DFT results

Formula & Symmetry & System & Theory & Result \\
\hline
CaTiTa3V2Co2Ru4Sb7 & R3m, No. 160 & - & Boltzmann equation in r²SCAN & share of the lattice thermal conductivity that is tunnelling between modes at 300 K by the Boltzmann equation in r2SCAN 2.63 %; ratio of the lattice thermal conductivity in r2SCAN at 300 K in the best direction to that in the worst 3.4; lattice thermal conductivity in r2SCAN at 300 K in the worst direction 2.60 W/(m K); mean width of the phonons, as a share of their frequency, in r2SCAN at 300 K 0.6 %; mean lattice thermal conductivity at 300 K by the Boltzmann equation in r2SCAN 6.78 W/(m K) \\
LiCu2VO4 & I-42m, No. 121 & temperature: 600, bands: hse06, carriers: holes, doping: 19 & AMSET without the carriers' screening of phonons (r²SCAN's bands fitted to HSE06's, with spin-orbit coupling) & mobility of holes at 600 K by AMSET 1 cm²/(V s); mobility of holes at 600 K by AMSET along the second-best axis 1 cm²/(V s); share of polar phonons in the pure crystal's scattering of holes at 600 K 87 %; rate at which polar phonons scatter holes in the pure crystal at 600 K 271.1 per ps; mobility with 10¹⁹ holes per cm³ at 600 K by AMSET 1 cm²/(V s); conductivity with 10¹⁹ holes per cm³ at 600 K by AMSET 1 S/cm \\
TlIn2I3 & P-3m1, No. 164 & (21-32) slab & r²SCAN+rVV10 & surface energy 0.2 J/m² \\
Bi2InO6 & P42/mnm, No. 136 & - & r²SCAN & net magnetic moment 0.0 μB per atom \\
diyttrium triselenide & R-3c, No. 167 & - & r²SCAN+rVV10 & formation energy -2.2 eV per atom \\
Ta2Nb6O & I4/mmm, No. 139 & (1 0 3) slab & r²SCAN & surface energy 2.4 J/m² \\
Mo2TcSi & P42/mmc & spin-orbit: if heavy & isotropic Eliashberg theory in r²SCAN & superconducting temperature by isotropic Eliashberg theory 3.4 K \\
Sm6MoO12 & R-3 & (0001) surface & r²SCAN & surface energy 0.8 J/m² \\